[rev-vdW-DF2] β-Si3N4(0001) with 6.0 NH2 and 6.0 NH per nm², band of the Si-H stretch of SiH bonded to two Cl and N (one mode per cell) at the reacting site after the step N-H* + SiHCl3 → N-SiHCl2* + HCl, 1.5 nm² cell (remark: the product may have lower forms): mean bond distance of the stretching bonds = 1.483 Å
[DFT (PBEsol)] polar o-HfO2 with 3.12% of the cations replaced by Be and 1.56% of the O sites left vacant as compensation, ε = 0% (biaxial), (111) film, Hf31BeO63 SQS supercell, uniform P reversal along the tetragonal-mediated path (remark: not checked against measurements; the tetragonal structure is distorted): ferroelectric switching energy barrier = 53.3 meV per formula unit, energy of the switched state referenced to the as-built state, dopants staying on the same sites = 4.4 meV per formula unit, switched charge density along c divided by two (P_s) = 50.6 μC/cm²